Simulation summary

Zn2Ga2O5 [R3m] by MACE-MPA-0+D3(BJ) (machine-learned potential) → lowest optical phonon at the zone centre (negative if imaginary) 63.66 cm⁻¹
bixbyite gallium sesquioxide, under 6 GPa pressure by r2SCAN meta-GGA → lowest optical phonon at the zone centre (negative if imaginary) 149.1 cm⁻¹, mean electronic relative permittivity 3.861, long-wavelength refractive index (mean over directions) 1.965, birefringence (extraordinary less ordinary index) 0.000 [measured: Ga2O3 (C2/m) at ambient pressure: refractive index 1.84 (single crystal, at 980 nm, lower of two values); Ga2O3 (β, C2/m) at ambient pressure: electronic permittivity 3.6]
orthorhombic Ni5Al3 [Cmmm], (100)-plane biaxial strain: +1% by GGA-PBEsol → lowest optical phonon at the zone centre (negative if imaginary) 118.9 cm⁻¹
trigonal B3PSb2 [P3m1] by r2SCAN meta-GGA → lowest optical phonon at the zone centre (negative if imaginary) 62.23 cm⁻¹
CdZnGe2Bi4 [I-4], -1.5% biaxial strain in the (001) plane by MACE-MPA-0 (machine-learned potential) → lowest optical phonon at the zone centre (negative if imaginary) 16.72 cm⁻¹
trigonal RbLiPtF6 [P312] by GGA-PBEsol → lowest optical phonon at the zone centre (negative if imaginary) 60.83 cm⁻¹, mean electronic relative permittivity 2.205, long-wavelength refractive index (mean over directions) 1.485, birefringence (extraordinary less ordinary index) -0.044
cubic LiZrPdGa [F-43m] by PET-OMAD-S+D3(BJ) (machine-learned potential) → lowest optical phonon at the zone centre (negative if imaginary) 173.7 cm⁻¹
monoclinic CsPdBr3 [C2/m] by PET-OMat-S (machine-learned potential) → lowest optical phonon at the zone centre (negative if imaginary) 18.20 cm⁻¹
L12 ZrPt3 [Pm-3m], +1.5% biaxial strain in the (001) plane by MACE-MPA-0 (machine-learned potential) → lowest optical phonon at the zone centre (negative if imaginary) 99.62 cm⁻¹
AgAu2TeSe3I [Cm] by r2SCAN meta-GGA → lowest optical phonon at the zone centre (negative if imaginary) 20.49 cm⁻¹
BaAu2O2 [I41/amd] by PET-OMat-S (machine-learned potential) → lowest optical phonon at the zone centre (negative if imaginary) 46.55 cm⁻¹
IrPtCu2 [P4mm] by HSE06 hybrid DFT → lowest optical phonon at the zone centre (negative if imaginary) 98.65 cm⁻¹
KNaCdS2 [P2/c], on the lattice of KAgCdS2 by r2SCAN meta-GGA → lowest optical phonon at the zone centre (negative if imaginary) -82.05 cm⁻¹, mean electronic relative permittivity 4.051, long-wavelength refractive index (mean over directions) 2.013
hexagonal Ba2Zn2SiPb [P-6m2], shear strain of +2.25% between the [1-100] and [11-20] directions by GGA-PBEsol → lowest optical phonon at the zone centre (negative if imaginary) 28.29 cm⁻¹
tetragonal SrZn2AlGe [I4mm] by HSE06 hybrid DFT → lowest optical phonon at the zone centre (negative if imaginary) 79.44 cm⁻¹
Cs2NaAuO [P4/mmm] by MACE-MPA-0 (machine-learned potential) → lowest optical phonon at the zone centre (negative if imaginary) 16.10 cm⁻¹
Zn3Zr2TiN6 [C2/m] by GGA-PBEsol → lowest optical phonon at the zone centre (negative if imaginary) -124.2 cm⁻¹
tetragonal VIrGa [I4mm] by MACE-MPA-0 (machine-learned potential) → lowest optical phonon at the zone centre (negative if imaginary) 98.70 cm⁻¹
rhombohedral In5N2P2As [R3m], +2.4% biaxial strain parallel to (0001), zero out-of-plane strain by r2SCAN meta-GGA → lowest optical phonon at the zone centre (negative if imaginary) 36.41 cm⁻¹
wurtzite Si0.5Ge0.5 by GFN1-xTB (tight binding) → lowest optical phonon at the zone centre (negative if imaginary) 62.13 cm⁻¹
orthorhombic RbNbS3 [Amm2] by PET-OMAD-S (machine-learned potential) → lowest optical phonon at the zone centre (negative if imaginary) 82.58 cm⁻¹
trigonal Ga2AlN3 [P31m] by r2SCAN meta-GGA → lowest optical phonon at the zone centre (negative if imaginary) 164.0 cm⁻¹, mean lattice thermal conductivity at 300 K 126.5 W/(m K), lattice thermal conductivity across the c axis at 300 K 129.1 W/(m K), lattice thermal conductivity along the c axis at 300 K 121.5 W/(m K), mean lattice thermal conductivity at 300 K with a single isotope of each element 134.7 W/(m K)
monoclinic La2In3Sn [Cm] by PET-OMAD-S (machine-learned potential) → lowest optical phonon at the zone centre (negative if imaginary) 52.08 cm⁻¹
trigonal SnIn4Se7 [P-3m1] by rVV10 → lowest optical phonon at the zone centre (negative if imaginary) -59.36 cm⁻¹